compound	case	theory	remark	result
amorphous HfO2 with 6.7 OH per nm²	reaction C5H7O2* + H2O → Hacac + OH* at a full inhibitor layer of acetylacetone (enol) (bound by Hacac + OH* → C5H7O2* + H2O; 3.3 per nm²), 1.19 nm² cell	r2SCAN+rVV10	this method missed its lab check on layers' densities and losses; a lower path may exist; one patch of a glass that a learned potential made; the saddle may be that of another motion	reaction barrier from the adsorbed state 2.06 eV; energy of the transition state with respect to the separated reactants 1.14 eV
(2×2)-O/Ru(0001) with 1/4 ML of O at hcp sites	reaction Ru(EtCp)2 → C14H17Ru* + H* (by C-H scission, with the H going to the surface's O; Ru(EtCp)2 = bis(ethylcyclopentadienyl)ruthenium) at a full inhibitor layer of (dimethylamino)trimethylsilane (bound by SiMe3(NMe2) → SiC3H9* + C2H6N*; 1.1 per nm²), A = 1.76 nm² per cell	r2SCAN+rVV10	not checked against measurements; the inhibitors move aside, over an unknown barrier	reaction energy with the products still adsorbed, referenced to the separated reactants 0.67 eV
bare TiC(100) slab	tricarbonyl(trimethylenemethane)ruthenium adsorbed on a full inhibitor layer of butanethiol (bound by BuSH → C4H9S* + H*; 2.5 per nm²), less one molecule per cell,, 1.21 nm² supercell, gas pressure 10 Pa	transition-state theory on r2SCAN+rVV10	not checked against measurements; with estimated vibrations	log10 θ_mol,eq (fractional, non-reactive) at 250 °C -0.8
Co native oxide surface model: wurtzite CoO(0001), 5.7 OH/nm², all bridging	reaction MoO2Cl2 → MoO2Cl* + Cl* at a full inhibitor layer of acetylacetone (enol) (bound by Hacac + OH* → C5H7O2* + H2O; 2.8 per nm²), A = 1.40 nm² per cell	optB88-vdW//r2SCAN+rVV10	not checked against measurements; a lower path may exist; from a constrained structure, not a true saddle; its electronic state is in doubt; the top may be a constrained point on the way into the layer; this method nearly closes the oxide's gap	energy of the transition state with respect to the separated reactants -0.80 eV; change in transition-state energy due to the inhibitor (inhibited − uninhibited, most favorable site on each) 1.47 eV
a-MoO₃ surface (4.1 OH nm⁻²) representing the native oxide of molybdenum	bis(ethylcyclopentadienyl)ruthenium adsorbed on a full inhibitor layer of pyridine (bound by pyridine → C5H4N* + H*; 2.0 per nm²), A = 1.46 nm² per cell	transition-state theory on optB88-vdW//r2SCAN+rVV10	not checked against measurements; a structure isn't fully relaxed; one patch of a glass that a learned potential made; with estimated vibrations	Arrhenius desorption activation energy of the intact molecule at 250 °C 1.22 eV; log10 of the rate coefficient for molecular desorption in s⁻¹ at 150 °C 3.6; log10 of the rate coefficient for molecular desorption in s⁻¹ at 250 °C 6.4; log10 of the rate coefficient for molecular desorption in s⁻¹ at 350 °C 8.3
clean W(110)	reaction TaCl5 → TaCl4* + Cl* at a full inhibitor layer of aniline (bound by aniline → C6H6N* + ½ H2; 2.7 per nm²), A = 1.48 nm² per cell	rev-vdW-DF2//r2SCAN+rVV10	not checked against measurements	reaction energy with the products still adsorbed, referenced to the separated reactants -1.10 eV
alpha-cristobalite SiO₂(101) with 4.9 surface hydroxyls per nm² present as single silanols	reaction O-H* + HfCl4 → O-HfCl3* + HCl at a full inhibitor layer of (dimethylamino)trimethylsilane (bound by SiMe3(NMe2) + H* → SiC3H9* + C2H7N; 2.5 per nm²), A = 1.63 nm² per cell	rev-vdW-DF2//r2SCAN+rVV10	not checked against measurements	reaction energy with the products still adsorbed, referenced to the separated reactants 0.59 eV; overall energy change of reaction from isolated reactants to isolated products 0.76 eV
OH/H-terminated Si(100)-(2×1) (one of each per dimer, all OH on the same side of the dimer row)	reaction O-H* + RuCp2 → O-Ru(C5H5)* + CpH (RuCp2 = bis(cyclopentadienyl)ruthenium), A = 1.18 nm² per cell	ωB97M-V//r2SCAN+rVV10	not checked against measurements	reaction energy with the products still adsorbed, referenced to the separated reactants 0.74 eV; overall energy change of reaction from isolated reactants to isolated products 2.32 eV; overall reaction energy, separated reactants to separated products (annealed surface) 1.97 eV; by-product desorption energy 1.58 eV
bare Mo(110)	reaction [O]* + MoO2Cl2 → Cl* + [O]MoO2Cl* at a full inhibitor layer of CF3COOH (bound by CF3COOH → C2OF3* + O* + ½ H2; 3.9 per nm²), 1.54 nm² cell	rev-vdW-DF2//r2SCAN+rVV10	not checked against measurements; what leaves is a radical	overall energy change of reaction from isolated reactants to isolated products 3.54 eV
amorphous Al2O3 with 7.2 OH per nm²	reaction Ru(acac)2(CO)2 → Ru(acac)2(CO)* + CO (Ru(acac)2(CO)2 = bis(acetylacetonato)dicarbonylruthenium), 2.22 nm² cell	r2SCAN+rVV10	an unconfirmed saddle; one patch of a glass that a learned potential made; the slab has a lower form	qB(reacting O, TS) from Bader charge analysis -1.49 e; qB(reacting Ru, TS) from Bader charge analysis 1.36 e; qB(reacting C, TS) from Bader charge analysis 1.19 e
bare (001) surface of tetragonal β-Mo₂N-type W₂N	reaction HfCl4 → HfCl3* + Cl* at a full inhibitor layer of (dimethylamino)trimethylsilane (bound by SiMe3(NMe2) → SiC5H14N* + ½ H2; 2.0 per nm²), less one molecule per cell,, A = 1.46 nm² per cell	r2SCAN+rVV10	its electronic state is in doubt; the slab has a lower form	interatomic distance between the reacting hafnium and chlorine atoms at the transition state 3.07 Å; interatomic distance between the reacting hafnium and tungsten atoms at the transition state 2.95 Å; interatomic distance between the reacting chlorine and tungsten atoms at the transition state 2.83 Å
clean Co(0001)	reaction C2H5O* + H2O → EtOH + OH* at a full inhibitor layer of ethanol (bound by EtOH → C2H5O* + ½ H2; 5.4 per nm²), A = 1.47 nm² per cell	rev-vdW-DF2//r2SCAN+rVV10	r2SCAN+rVV10 missed its lab check on layers' densities and losses; includes a rearrangement of the surface; the top comes before the co-reactant splits	reaction barrier from the adsorbed state 0.18 eV
bare TiN(100) slab	reaction Mo(CO)6 → Mo(CO)5* + CO* at a full inhibitor layer of butylamine (bound by BuNH2 → C4H10N* + ½ H2; 5.6 per nm²), A = 1.78 nm² per cell	rev-vdW-DF2//r2SCAN+rVV10	not checked against measurements; from a constrained structure, not a true saddle; its electronic state is in doubt	reaction barrier from the adsorbed state 4.34 eV
bare WC(0001), W termination	reaction HfCl4 → HfCl3* + Cl* at a full inhibitor layer of (dimethylamino)trimethylsilane (bound by SiMe3(NMe2) → SiC4H12N* + CH3*; 1.1 per nm²), 0.88 nm² supercell, gas pressure 10 Pa	transition-state theory on r2SCAN+rVV10	not checked against measurements; with estimated vibrations	Arrhenius activation energy at 250 °C, relative to the adsorbed state 0.15 eV; log10 of the frequency factor for reaction of the adsorbed molecule in s⁻¹ at 250 °C 13.1; log10 of the surface reaction rate constant relative to the adsorbed state, k in s⁻¹, T = 250 °C 11.7; base-10 logarithm of the reverse rate coefficient in s⁻¹ at 250 °C 12.1; log₁₀ of the forward reaction rate per surface site (s⁻¹) at 250 °C, back reaction ignored 4.1
hydroxylated wurtzite ZnO(0001) (5.6 bridging OH/nm²)	reaction O-[C3H9Si]* + Ru(EtCp)2 → O-Ru(EtCp)* + [C3H9Si]EtCp (Ru(EtCp)2 = bis(ethylcyclopentadienyl)ruthenium) at a full inhibitor layer of (dimethylamino)trimethylsilane (bound by SiMe3(NMe2) + H* → SiC3H9* + C2H7N; 2.8 per nm²), 1.44 nm² supercell, gas pressure 10 Pa	transition-state theory on rev-vdW-DF2//r2SCAN+rVV10	not checked against measurements; from a constrained structure, not a true saddle; the final products' energy is unknown; the polar slab has an unscreened field; with estimated vibrations	log10 of the net rate per site in s⁻¹ at 150 °C, for this reaction in the absence of competing ones -67.1; log10 of the net rate per site in s⁻¹ at 250 °C, for this reaction in the absence of competing ones -54.4; log10 of the net rate per site in s⁻¹ at 350 °C, for this reaction in the absence of competing ones -45.8
a-Ta₂O₅ (4.7 OH/nm²)	reaction MoCp2H2 → MoH(C5H5)2* + H* (MoCp2H2 = bis(cyclopentadienyl)dihydridomolybdenum), A = 1.27 nm² per cell	ωB97M-V//r2SCAN+rVV10	not checked against measurements; one patch of a glass that a learned potential made; the slab has a lower form	reaction energy with the products still adsorbed, referenced to the separated reactants -0.42 eV
clean Rh(111)	HfCl4 adsorbed on a full inhibitor layer of butanethiol (bound by BuSH → C4H9S* + ½ H2; 7.0 per nm²), less one molecule per cell,, 0.99 nm² supercell, gas pressure 10 Pa	transition-state theory on optB88-vdW//r2SCAN+rVV10	not checked against measurements; its electronic state is in doubt; r2SCAN+rVV10's magnetism here may be an artefact; the reference layer relaxed to a lower form; with estimated vibrations	log10 θ_mol,eq (fractional, non-reactive) at 250 °C -8.5
a-WO₃ with 4.1 OH/nm² (W native oxide model)	(2,4-dimethylpentadienyl)(ethylcyclopentadienyl)ruthenium adsorbed, A = 1.46 nm² per cell	optB88-vdW//r2SCAN+rVV10	not checked against measurements; one patch of a glass that a learned potential made	energy change on adsorption of the intact molecule (negative if bound) -1.21 eV
amorphous TiO2 with 4.1 OH per nm², carrying the product of O-H* + Ru(chd)(CO)3 → O-Ru(CO)3(chd·H)*	H2 adsorbed, 1.46 nm² cell, gas at 10 Pa	transition-state theory on r2SCAN+rVV10	not checked against measurements; one patch of a glass that a learned potential made	log10 θ_mol,eq (fractional, non-reactive) at 250 °C -8.3
NiSi(010) (bare, space group Pnma, shortest axis b)	reaction Hf(NMe2)4 → Hf(NMe2)3* + NMe2* (with further changes of bonds; Hf(NMe2)4 = tetrakis(dimethylamido)hafnium), 1.13 nm² supercell, gas pressure 10 Pa	transition-state theory on r2SCAN+rVV10	this method missed its lab check on sticking probabilities; a lower path may exist; crowded by its periodic images; other bonds change too; the slab has a lower form	Arrhenius activation energy at 250 °C, relative to the adsorbed state 1.00 eV; log10 of the frequency factor for reaction of the adsorbed molecule in s⁻¹ at 250 °C 13.6; log10 of the surface reaction rate constant relative to the adsorbed state, k in s⁻¹, T = 250 °C 4.0; base-10 logarithm of the reverse rate coefficient in s⁻¹ at 250 °C 0.1; log₁₀ of the forward reaction rate per surface site (s⁻¹) at 250 °C, back reaction ignored 3.7
clean Cu(111)	reaction Hf(MeCp)2Me2 → Hf(MeCp)2Me* + Me* (Hf(MeCp)2Me2 = dimethylbis(methylcyclopentadienyl)hafnium) at a full inhibitor layer of aniline (bound by aniline → C6H6N* + ½ H2; 5.4 per nm²), 1.48 nm² supercell, gas pressure 10 Pa	transition-state theory on rev-vdW-DF2//r2SCAN+rVV10	not checked against measurements; a higher saddle may lie on the way; a surface atom is drawn up, over an unknown barrier; from a constrained structure, not a true saddle; the product can fall back, so it assumes a further step that takes 1 s; with estimated vibrations	log10 of the net rate per site in s⁻¹ at 150 °C, for this reaction in the absence of competing ones -37.1; log10 of the net rate per site in s⁻¹ at 250 °C, for this reaction in the absence of competing ones -32.7; log10 of the net rate per site in s⁻¹ at 350 °C, for this reaction in the absence of competing ones -29.7
Ge(100)-(2×1), with one H on each dimer atom	reaction Ge-H* + B2H6 → Ge-B2H5* + H2, 1.28 nm² cell	ωB97M-V//r2SCAN+rVV10	r2SCAN+rVV10 missed its lab check on barriers; a higher saddle may lie on the way; other bonds change too; the saddle may be that of another motion	reaction barrier from the adsorbed state 1.48 eV; energy of the transition state with respect to the separated reactants 1.21 eV